DFT results

According to HISS, a complex of substitutional titanium on the silicon site and substitutional magnesium on the silicon site in 4H-SiC in P6$_3$mc (at the h site of Si and the k site of Si, spin moment 3 μB in charge state +1 and 2 μB in charge state 0) (remark: the spin is unsure; the pair isn't bound at some charges; such barriers missed their lab check, and real ones can be far lower) has a classical hole-capture energy barrier from the crossing of the configuration-coordinate curves, initial charge 0 of 0.00 eV and a Marcus-theory energy barrier to hole capture, initial charge 0 of 0.00 eV.